[MACE-MPA-0+D3(BJ) (machine-learned potential)] trigonal Ga1 In1 Sb2 (P3m1): formation energy = -0.07 eV/atom
[r2SCAN meta-GGA] PbCaH4 (Pmn21): formation energy = -0.10 eV/atom
[DFT-LDA] W2In2PSi (Amm2): formation energy = 0.03 eV/atom
[PET-OMat-S (machine-learned potential)] CdSnPAs (R3m): formation energy = -0.09 eV/atom
[r2SCAN meta-GGA] tetragonal As1 Ba1 Cl1 Sr1 (P4/mmm): formation energy = -1.94 eV/atom
[DFT (PBEsol)] tetragonal Mn1 N2 Na4 S1 (P4/mmm): formation energy = -0.31 eV/atom
[WC] Y2Re4GaGeC2 (Amm2) (remark: doubtful: it includes the strain energy of another functional's geometry): formation energy = -0.28 eV/atom
[PET-OMat-S (machine-learned potential)] tetragonal C1 N1 Nb1 Zr1 (P4/mmm): formation energy = -1.02 eV/atom